r²SCAN predicts that ordered Cu₃AlGe₀.₇₅Si₀.₂₅S₅ (P1) has a ρ of 4.02 g/cm^3, a decomposition energy ΔEd (compound minus competing phases) of 25 meV atom⁻¹ and a cohesive energy of 4.04 eV/atom.

r²SCAN gives NdCoC2 (Cc) a ρ of 7.31 g/cm^3, a decomposition energy ΔEd (compound minus competing phases) of -90 meV atom⁻¹ and an electronic DOS g(EF) of 0.15 per eV per atom.

r2SCAN+U gives 3R-cuprous chromite a ρ of 5.60 g/cm^3 and a decomposition energy ΔEd (compound minus competing phases) of -59 meV atom⁻¹.

r²SCAN gives Sr₃LaTi₄N₈ (P4mm) a ρ of 5.09 g/cm^3, a decomposition energy ΔEd (compound minus competing phases) of 26 meV atom⁻¹, a cohesive energy of 5.76 eV/atom and an electronic DOS g(EF) of 0.27 per eV per atom.